Calculated properties

Task: estimate the DFT-PBE result for a (11-20)-oriented WC-type zirconium monotelluride surface (11.4 Å thick film).
Answer: average nearest-neighbor distance 2.901 Å, slab thickness between the outermost nuclei 10.17 Å and minimum distance between any two atoms 2.864 Å

Q: What does DFT-PBEsol give for the (11-20) surface of Zr2CN (space group R-3m) (6.5 Å film)?
A: The average nearest-neighbor distance is 2.152 Å, the slab thickness between the outermost nuclei is 4.801 Å and the minimum distance between any two atoms is 2.137 Å.

Q: What does DFT-PBEsol give for a (110)-oriented rock-salt tantalum(IV) carbide surface (7.9 Å thick film)?
A: The average nearest-neighbor distance is 2.145 Å, the slab thickness between the outermost nuclei is 6.310 Å and the minimum distance between any two atoms is 2.085 Å.

Task: estimate the DFT-PBE result for the (11-20) surface of Li2Zn (space group R3m) (10.0 Å film).
Answer: average nearest-neighbor distance 2.632 Å, slab thickness between the outermost nuclei 9.859 Å and minimum distance between any two atoms 2.451 Å

Q: What does DFT-PBE give for the (110) surface of γ-TiAl (space group P4/mmm) (12.0 Å film)?
A: The average nearest-neighbor distance is 2.799 Å, the slab thickness between the outermost nuclei is 9.932 Å and the minimum distance between any two atoms is 2.786 Å.

Q: What does DFT (LDA) give for the (11-20) surface of TaWN2 (space group P3m1) (7.5 Å film)?
A: The average nearest-neighbor distance is 1.986 Å, the slab thickness between the outermost nuclei is 6.610 Å and the minimum distance between any two atoms is 1.922 Å.

Q: What does DFT-PBEsol give for the (11-20) surface of In2Ga3As5 (space group R3m) (4.1 Å film)?
A: The average nearest-neighbor distance is 2.458 Å, the slab thickness between the outermost nuclei is 2.896 Å and the minimum distance between any two atoms is 2.396 Å.

Q: What does DFT-PBE give for a (110)-oriented CSi4 surface (space group C2/m) (9.5 Å thick film)?
A: The average nearest-neighbor distance is 2.118 Å, the slab thickness between the outermost nuclei is 9.295 Å and the minimum distance between any two atoms is 1.351 Å.

Task: estimate the DFT-PBE result for the (100) surface of LaRu2P2 (space group I4/mmm) (8.1 Å film).
Answer: average nearest-neighbor distance 2.473 Å, slab thickness between the outermost nuclei 6.395 Å and minimum distance between any two atoms 2.291 Å

Task: estimate the rev-vdW-DF2 result for a 2D sheet of Fe2SSe (space group P4mm) (2-layer) (remark: doubtful).
Answer: average nearest-neighbor distance 2.194 Å, thickness between the outermost atoms 7.856 Å and avg. interlayer spacing 5.242 Å

Task: estimate the PBE+D3(BJ) result for a 2D sheet of InGaSeTe (space group R3m) (layer number N = 1).
Answer: average nearest-neighbor distance 2.635 Å, thickness between the outermost atoms 5.242 Å and a 4.030 Å

Task: estimate the DFT-PBE result for the (010) surface plane of HfZrO4 (hafnium zirconate) (space group Pc) (10.6 Å thick film).
Answer: average nearest-neighbor distance 2.021 Å, slab thickness between the outermost nuclei 10.26 Å and minimum distance between any two atoms 1.988 Å

Q: What does DFT-PBEsol give for a (100)-oriented PtNi6 surface (space group C2/m) (15.0 Å thick film)?
A: The average nearest-neighbor distance is 2.434 Å, the slab thickness between the outermost nuclei is 14.24 Å and the minimum distance between any two atoms is 2.397 Å.

Q: What does DFT-PBEsol give for a (10-10) slab of Mg2PtSi (ca. 7 Å thick, in the ordered crystal's own setting, outermost Mg sites occupied by Ag)?
A: The average nearest-neighbor distance is 2.516 Å, the thickness between the outermost atoms is 5.817 Å and the shortest interatomic distance between a substituted site and the remainder of the film is 2.632 Å.

Q: What does DFT-PBEsol give for a (110)-oriented ScZrGa2 surface (space group Pmmm) (9.6 Å thick film)?
A: The average nearest-neighbor distance is 2.841 Å, the slab thickness between the outermost nuclei is 7.409 Å and the minimum distance between any two atoms is 2.809 Å.

Q: What does r2SCAN+rVV10 give for a 2D sheet of PbSnS2 (space group Amm2) (3-layer)?
A: The average nearest-neighbor distance is 2.615 Å, the thickness between the outermost atoms is 14.58 Å and the avg. interlayer spacing is 5.849 Å.

Q: What does DFT (LDA) give for the (111) surface plane of YB6 (yttrium hexaboride) (space group Pm-3m) (4.7 Å thick film)?
A: The average nearest-neighbor distance is 1.770 Å, the slab thickness between the outermost nuclei is 3.136 Å and the minimum distance between any two atoms is 1.606 Å.

Q: What does PBE+D3(BJ) give for a 2D sheet of 4Hb-tantalum(IV) selenide (space group P6_3/mmc) (2-layer)?
A: The average nearest-neighbor distance is 2.596 Å, the thickness between the outermost atoms is 9.504 Å and the avg. interlayer spacing is 6.149 Å.

Q: What does DFT-PBE give for a (0001)-oriented beta-tritin tetranitride surface (space group P6_3/m) (6.9 Å thick film)?
A: The average nearest-neighbor distance is 2.015 Å, the slab thickness between the outermost nuclei is 5.978 Å and the minimum distance between any two atoms is 1.977 Å.

Q: What does DFT-PBE give for a (11-20)-oriented LiNbS3 surface (space group R3c) (9.5 Å thick film)?
A: The average nearest-neighbor distance is 2.312 Å, the slab thickness between the outermost nuclei is 10.02 Å and the minimum distance between any two atoms is 2.164 Å.

Q: What does DFT-PBEsol give for the (11-20) surface plane of MgGeN2 (magnesium germanium nitride) (space group P3m1) (8.0 Å thick film)?
A: The average nearest-neighbor distance is 1.867 Å, the slab thickness between the outermost nuclei is 6.916 Å and the minimum distance between any two atoms is 1.747 Å.

Task: estimate the DFT-PBEsol result for the (11-20) surface of CoPtNi (space group P3m1) (3.9 Å film).
Answer: average nearest-neighbor distance 2.381 Å, slab thickness between the outermost nuclei 2.661 Å and minimum distance between any two atoms 2.207 Å

Task: estimate the DFT-PBE result for a (110)-oriented GeAlAsSe surface (space group P4/mmm) (5.5 Å thick film).
Answer: average nearest-neighbor distance 2.566 Å, slab thickness between the outermost nuclei 3.200 Å and minimum distance between any two atoms 2.523 Å

Q: What does DFT-PBE give for a (100)-oriented YTeF surface (space group P4/nmm) (6.1 Å thick film)?
A: The average nearest-neighbor distance is 2.503 Å, the slab thickness between the outermost nuclei is 6.433 Å and the minimum distance between any two atoms is 2.247 Å.